Computed values

Crystal, Symmetry, Functional, Average volume per atom [Å³ per atom]
Al₃NPAs, P3m1, CAM-B3LYP, 17.5